When Va_Rh⁰ (12-fold site) in trigonal Rh₃Ge₂ (P3̄m1) (30-atom cell, Ge-rich) is calculated with DFT-PBEsol, the formation energy is 0.7 eV.